- MgHf2CoIr2Al2 (P-4m2): r2SCAN meta-GGA mean Bader charge (Mg) 1.55 e, mean Bader charge (Hf) 1.51 e, mean Bader charge (Co) -0.52 e, mean Bader charge (Ir) -3.50 e, mean Bader charge (Al) 1.47 e
- Ti3Sn (I4/mmm): r2SCAN meta-GGA mean Bader charge (Ti) 0.56 e, mean Bader charge (Sn) -1.67 e
- Sb3TeAt7 (P3m1): r²SCAN+rVV10 mean Bader charge (Sb) 0.76 e, mean Bader charge (Te) -0.35 e, mean Bader charge (At) -0.28 e
- Sc6Mg2ON (Fm-3m): r2SCAN meta-GGA mean Bader charge (Sc) 0.67 e, mean Bader charge (Mg) -0.12 e, mean Bader charge (O) -1.60 e, mean Bader charge (N) -2.15 e
- C26H34N2O4 (P-1): r²SCAN+rVV10 mean Bader charge (C) 0.23 e, mean Bader charge (H) 0.03 e, mean Bader charge (O) -1.18 e, mean Bader charge (N) -1.19 e
- Zr8O3N (C2/m): r2SCAN meta-GGA mean Bader charge (Zr) 0.90 e, mean Bader charge (O) -1.51 e, mean Bader charge (N) -1.95 e
- Ba3CuGa2 (C2/c): r2SCAN meta-GGA mean Bader charge (Ba) 1.02 e, mean Bader charge (Cu) -0.93 e, mean Bader charge (Ga) -1.06 e
- Li3NpSb2Se6 (C2/m): r2SCAN meta-GGA mean Bader charge (Li) 0.91 e, mean Bader charge (Np) 1.79 e, mean Bader charge (Sb) 1.05 e, mean Bader charge (Se) -1.10 e
- RbPaN2 (R-3m): r2SCAN meta-GGA mean Bader charge (Rb) 0.77 e, mean Bader charge (Pa) 2.51 e, mean Bader charge (N) -1.64 e
- Rh2SnTe (P21/c): r2SCAN meta-GGA mean Bader charge (Rh) -0.43 e, mean Bader charge (Sn) 0.67 e, mean Bader charge (Te) 0.19 e
- Cs2Cu(CO3)2 (Fdd2): r²SCAN+U mean Bader charge (Cs) 0.90 e, mean Bader charge (Cu) 1.23 e, mean Bader charge (C) 2.34 e, mean Bader charge (O) -1.29 e
- Fe4RhAl5 (Pmmm): r2SCAN meta-GGA mean Bader charge (Fe) -1.46 e, mean Bader charge (Rh) -2.28 e, mean Bader charge (Al) 1.63 e
- CsTmZnSe3 (Cmcm): r²SCAN+rVV10 mean Bader charge (Cs) 0.81 e, mean Bader charge (Tm) 1.91 e, mean Bader charge (Zn) 0.73 e, mean Bader charge (Se) -1.15 e
- Sr2FeCuSn4 (Amm2): r2SCAN meta-GGA mean Bader charge (Sr) 1.39 e, mean Bader charge (Fe) -0.10 e, mean Bader charge (Cu) -0.40 e, mean Bader charge (Sn) -0.57 e
- Ba2Zn2Bi2O (P63/mmc): r²SCAN+rVV10 mean Bader charge (Ba) 1.36 e, mean Bader charge (Zn) 0.42 e, mean Bader charge (Bi) -1.09 e, mean Bader charge (O) -1.36 e
- ZrSn3F10 (Cmcm): r2SCAN meta-GGA mean Bader charge (Zr) 2.88 e, mean Bader charge (Sn) 1.66 e, mean Bader charge (F) -0.79 e